At the LDA level, the (11-20) surface of Cd2PCl in P3m1 (6.4 Å film) shows an electron affinity of 4.6 eV.
At the HSE06 level, the (11-20) surface of NaYbS2 (sodium ytterbium sulfide) in R-3m (film thickness 5.8 Å) (remark: 4f levels left out) shows an electron affinity of 2.4 eV.